First-principles data

## isolated Co adatom on Cu(100) with 25% Sn in the top layer
transition-state theory on PBEsol with r2SCAN+rVV10's prefactor results
remark: not checked against measurements; the adatom is metastable, as it's lower once it enters or rearranges the surface; the added element's arrangement is assumed
hopping rate per path in the easiest direction at 25 °C: 61 s⁻¹
hopping rate per path in the easiest direction at 100 °C: 9500 s⁻¹
hopping rate per path in the easiest direction at 250 °C: 3e+06 s⁻¹
hopping rate per path in the easiest direction at 400 °C: 7.2e+07 s⁻¹

## isolated Cu adatom on Ru(0001) with 25% Ir in the top layer
transition-state theory on PBEsol with r2SCAN+rVV10's prefactor results
remark: not checked against measurements; the added element's arrangement is assumed; only a scale, as the barrier is under 3 kT
hopping rate per path in the easiest direction at 400 °C: 1.3e+11 s⁻¹